First-principles data

[r2SCAN+rVV10] Cd3Te2I2 (P-4m2): density = 5.35 g/cc, formation energy with respect to competing phases = 19 meV per atom, crystal binding energy relative to isolated atoms = 2.28 eV/atom
[r2SCAN+rVV10] C₄CsTl (Immm): density = 4.82 g/cc, formation energy with respect to competing phases = 58 meV per atom, crystal binding energy relative to isolated atoms = 5.71 eV/atom, DOS at the Fermi level = 0.36 per eV per atom
[r2SCAN+rVV10] KPt2As2 (C2/m): density = 8.51 g/cc, formation energy with respect to competing phases = 91 meV per atom, crystal binding energy relative to isolated atoms = 4.32 eV/atom, DOS at the Fermi level = 0.33 per eV per atom
[r2SCAN+rVV10] lead tetrafluorostannate (R3̄m): density = 6.69 g/cc, formation energy with respect to competing phases = 90 meV per atom, crystal binding energy relative to isolated atoms = 4.12 eV/atom; vs experiment: PbSnF4 (tetragonal, P4/nmm): density 6.57 g/cm³ (X-ray density)
[r2SCAN+rVV10] ClSe₂Tl₅ (I4/mcm): density = 8.66 g/cc, formation energy with respect to competing phases = 5 meV per atom, crystal binding energy relative to isolated atoms = 2.94 eV/atom
[r2SCAN+rVV10] Ag3AuS2 (C2/m): density = 7.41 g/cc, crystal binding energy relative to isolated atoms = 3.31 eV/atom; vs experiment: Ag3AuS2 (uytenbogaardtite, R-3c): density 8.45 g/cm³ (calculated from cell, X-ray)
[r2SCAN+rVV10] Bi₃LiNi₃Zr₂ (Imm2): density = 9.39 g/cc, crystal binding energy relative to isolated atoms = 4.50 eV/atom
[DFT-r2SCAN] Ra2IBrF2 (P4/nmm): density = 6.52 g/cc, formation energy with respect to competing phases = 2 meV per atom, crystal binding energy relative to isolated atoms = 4.46 eV/atom
[DFT-r2SCAN] LuHgIn (P63mc): density = 11.38 g/cc, formation energy with respect to competing phases = -45 meV per atom, crystal binding energy relative to isolated atoms = 2.87 eV/atom, DOS at the Fermi level = 0.15 per eV per atom
[DFT-r2SCAN] AlGa₂P₃ (Cmc2₁): density = 3.52 g/cc, formation energy with respect to competing phases = 11 meV per atom, crystal binding energy relative to isolated atoms = 3.83 eV/atom
[DFT-r2SCAN] AcAgPb (P6₃mc): density = 9.97 g/cc, formation energy with respect to competing phases = -74 meV per atom, crystal binding energy relative to isolated atoms = 3.66 eV/atom, DOS at the Fermi level = 0.10 per eV per atom
[DFT-r2SCAN] InLi₂Mg₂ (I4/m): density = 2.99 g/cc, DOS at the Fermi level = 0.271 per eV per atom
[DFT-PBEsol] LiPd4H3 (I-4m2): density = 9.07 g/cc, DOS at the Fermi level = 0.29 per eV per atom
[r2SCAN+rVV10] BaBi₂Na₄ (R3m): density = 4.58 g/cc, crystal binding energy relative to isolated atoms = 2.34 eV/atom
[DFT-r2SCAN] Na₂S₄SnSr (I4̄2m): density = 3.10 g/cc, formation energy with respect to competing phases = 49 meV per atom, crystal binding energy relative to isolated atoms = 3.72 eV/atom; vs experiment: Na2S4SnSr (trigonal, R3c): density 3.248 g/cm³ (calculated from X-ray cell)
[r2SCAN+rVV10] BaMg2Bi2 (P-3m1): density = 5.93 g/cc, formation energy with respect to competing phases = -98 meV per atom, crystal binding energy relative to isolated atoms = 2.98 eV/atom; vs experiment: density 5.95 g/cm³ (Al2CaSi2 type, X-ray density)
[DFT-r2SCAN] OsTa₂ (I4/mmm): density = 18.41 g/cc, formation energy with respect to competing phases = 24 meV per atom, crystal binding energy relative to isolated atoms = 8.36 eV/atom, DOS at the Fermi level = 0.58 per eV per atom
[DFT-r2SCAN] Nb2SnB (P63/mmc): density = 7.98 g/cc, formation energy with respect to competing phases = 29 meV per atom, crystal binding energy relative to isolated atoms = 6.06 eV/atom, DOS at the Fermi level = 0.51 per eV per atom
[r2SCAN+rVV10] CrKMoS₄ (Pm): density = 3.46 g/cc, formation energy with respect to competing phases = 143 meV per atom, crystal binding energy relative to isolated atoms = 4.30 eV/atom
[DFT-r2SCAN] AgHg₃O₆Sb (R3̄c): density = 9.07 g/cc, formation energy with respect to competing phases = 16 meV per atom, crystal binding energy relative to isolated atoms = 2.91 eV/atom
[DFT-r2SCAN] barium aluminum niobate (Fm3̄m): density = 6.42 g/cc, formation energy with respect to competing phases = 10 meV per atom, crystal binding energy relative to isolated atoms = 6.34 eV/atom
[r2SCAN+U] F₄Li₂Mg (Cmmm): density = 2.68 g/cc
[DFT-r2SCAN] O₉Sb₂Sr₃Zn (P3̄m1): density = 6.18 g/cc, formation energy with respect to competing phases = 21 meV per atom, crystal binding energy relative to isolated atoms = 4.82 eV/atom
[DFT-PBE] Au₃Bi₂Na (P3m1): density = 10.91 g/cc, formation energy with respect to competing phases = 93 meV per atom, crystal binding energy relative to isolated atoms = 2.65 eV/atom, DOS at the Fermi level = 0.44 per eV per atom
[DFT-r2SCAN] sodium peroxide (P6̄2m): density = 2.67 g/cc, formation energy with respect to competing phases = -83 meV per atom, crystal binding energy relative to isolated atoms = 3.16 eV/atom; vs experiment: density 2.61 g/cm³
[r2SCAN+rVV10] CoTa₂ (I4/mcm): density = 15.36 g/cc, formation energy with respect to competing phases = -47 meV per atom, crystal binding energy relative to isolated atoms = 7.41 eV/atom, DOS at the Fermi level = 0.78 per eV per atom
[DFT (LDA)] Ti2B2C (R-3m): density = 4.89 g/cc, DOS at the Fermi level = 0.10 per eV per atom
[DFT-r2SCAN] AlLi₂Si₂Zn (P4̄m2): density = 2.66 g/cc, crystal binding energy relative to isolated atoms = 3.08 eV/atom, DOS at the Fermi level = 0.313 per eV per atom
[DFT-r2SCAN] FeNi₂P₂ (P3m1): density = 6.57 g/cc, formation energy with respect to competing phases = 253 meV per atom, crystal binding energy relative to isolated atoms = 4.39 eV/atom, DOS at the Fermi level = 0.40 per eV per atom
[DFT-r2SCAN] tetragonal perovskite rubidium cadmium trifluoride: density = 4.95 g/cc, formation energy with respect to competing phases = -14 meV per atom, crystal binding energy relative to isolated atoms = 3.60 eV/atom; vs experiment: RbCdF3 (perovskite (cubic), Pm-3m): density 4.971 g/cm³ (298 K, X-ray)
[DFT-r2SCAN] chalcopyrite zinc silicon phosphide: density = 3.42 g/cc; vs experiment: density 3.39 g/cm³ (X-ray)
[r2SCAN+rVV10] lithium zinc silicate (Pc): density = 3.53 g/cc, formation energy with respect to competing phases = -39 meV per atom, crystal binding energy relative to isolated atoms = 5.17 eV/atom